Calculated properties

* Ti8Al in I4/mmm, (001) surface, 7.9 Å film: HSE03 electron work function 3.8 eV
* trigonal PtSbSe(11-20) surface in P3m1, no. 156, film 7.8 angstroms in thickness: HSE06 electron work function 4.6 eV
* BaSr2Ag6 in P6/mmm, (10-10) surface, 21.4 Å film: PBEsol electron work function 3.4 eV
* Ti5AlPb2 in I4/mcm, (101) surface, 11.6 Å film: HSE06 electron work function 3.8 eV
* YMnGe, (001) film, about 14 Å thick (on the ordered crystal's own axes), with Mg for the outermost Y: PBEsol electron work function 3.4 eV
* monoclinic HfZr2Se2Te4 in Cm, no. 8, sheet, 2-layer slab: r2SCAN+D3(BJ) electron work function 5.0 eV
* Pt2Au, (0001) film, about 14 Å thick ({111} on the underlying cubic axes), with Ni for the outermost Pt: r²SCAN (remark: doubtful: the cell isn't fully relaxed) electron work function 4.4 eV
* monoclinic SrCa2Cu9(100) surface in C2/m, no. 12, film 12.6 angstroms in thickness: HSE06 electron work function 3.2 eV
* monoclinic Sc2Au2Zn3(100) surface in C2/m, no. 12, film 4.4 angstroms in thickness: r2SCAN+rVV10 electron work function 3.7 eV
* rhombohedral CuAl3(11-20) surface in R-3m, no. 166, film 7.0 angstroms in thickness: MS-B86bl electron work function 4.1 eV
* cubic ScPtAgZn(110) surface in F-43m, no. 216, film 9.0 angstroms in thickness: r²SCAN electron work function 4.1 eV
* tetragonal V3Mo2Ru(110) surface in P4/mmm, no. 123, film 4.3 angstroms in thickness: r2SCAN+SOC electron work function 4.5 eV
* monoclinic Sr2Ni2Sn2N(010) surface in C2/m, no. 12, film 10.4 angstroms in thickness: r²SCAN electron work function 3.7 eV
* delta-TiH2(111) surface in Fm-3m, no. 225, film 7.6 angstroms in thickness: r²SCAN electron work function 4.1 eV
* monoclinic Ba2Ir2BGe2(010) surface in C2/m, no. 12, film 4.3 angstroms in thickness: r2SCAN+SOC electron work function 3.6 eV
* tetragonal ScSbSe(110) surface in P4/nmm, no. 129, film 10.7 angstroms in thickness: r2SCAN+rVV10 (remark: doubtful) electron work function 3.7 eV
* cubic IrRhIn2(110) surface in Fm-3m, no. 225, film 9.1 angstroms in thickness: r²SCAN electron work function 4.8 eV
* orthorhombic CaZn2Sb2(010) surface in Amm2, no. 38, film 12.9 angstroms in thickness: PBEsol electron work function 4.2 eV
* Co2Cu5 in R-3m, (11-20) surface, 6.2 Å film: PBEsol electron work function 4.5 eV
* rhombohedral Sc2InSe(11-20) surface in R-3m, no. 166, film 5.4 angstroms in thickness: mBEEF electron work function 3.4 eV
* tetragonal CrMn2Ni(110) surface in P4/mmm, no. 123, film 4.1 angstroms in thickness: r²SCAN (remark: doubtful) electron work function 4.6 eV
* tetragonal Sr2Zr2Sb2OF2(100) surface in I4/mmm, no. 139, film 6.5 angstroms in thickness: BLYP electron work function 2.0 eV
* orthorhombic Y2Ni2Ga(010) surface in Immm, no. 71, film 5.3 angstroms in thickness: PBEsol electron work function 3.8 eV
* hexagonal SrPtIn(10-10) surface in P-62m, no. 189, film 6.6 angstroms in thickness: PBEsol electron work function 2.7 eV
* tetragonal BaZnAlSi2(100) surface in I-4m2, no. 119, film 6.7 angstroms in thickness: HSEsol electron work function 3.4 eV
* LaRhAl2, (001) film, about 11 Å thick (on the ordered crystal's own axes): LDA electron work function 4.1 eV
* orthorhombic Hf3Rh2PdGaAl2(010) surface in Amm2, no. 38, film 18.6 angstroms in thickness: LDA electron work function 4.4 eV
* orthorhombic RuCo2Ni2Al5(010) surface in Amm2, no. 38, film 6.0 angstroms in thickness: vdW-DF2 electron work function 5.0 eV
* Ba2PtAuAl4, (010) film, ~8 Å thick, indexed on the ordered crystal's axes, outermost Al replaced by Ga: HISS+SOC electron work function 3.8 eV
* Fr2PtH2 in I4/mmm, (100) surface, 6.6 Å film: r2SCAN+SOC electron work function 2.4 eV
* tetragonal LaRhGe(110) surface in I4_1md, no. 109, film 7.6 angstroms in thickness: rev-vdW-DF2 electron work function 3.6 eV
* monoclinic Si3C2Ge(010) surface in Cm, no. 8, film 9.3 angstroms in thickness: r²SCAN electron work function 4.5 eV